| Compound | Space group | System | Method | Remark | A_iso(⁹³Nb) [MHz] | Anisotropic hyperfine constant b of ⁹³Nb (A∥ = a + 2b) [MHz] |
|---|---|---|---|---|---|---|
| monoclinic HfO2 | P21/c | Mg on Hf's site next to Nb on Hf's site, charge 0, spin 1/2, about C1 symmetry, nucleus: Nb with 7 O at 1.84 to 2.31 Å, part of the defect, 4.24 Å from the atom with the most spin | PBEsol on HSE06 geometries | transition-metal guests' couplings missed their lab check; this charge is never the stable one | -0.90 | 0.16 |